crystal & symmetry & case & theory & result & measured \\
\hline
LaRe2Si2 & I4/mmm & - & r2SCAN & ρ_calc 10.30 g/cm³; decomposition energy ΔE_d (compound minus competing phases) 125 meV atom⁻¹; atomization energy per atom 6.13 eV per atom; Fermi-level density of states 0.71 per eV per atom & LaRe2Si2 (Imma): density 10.42 g/cm³ (single crystal, X-ray density, X-ray diffraction) \\
Li2RuO3 & P21/m & no spin & r2SCAN & ρ_calc 5.24 g/cm³; atomization energy per atom 4.69 eV per atom; Fermi-level density of states 0.672 per eV per atom & - \\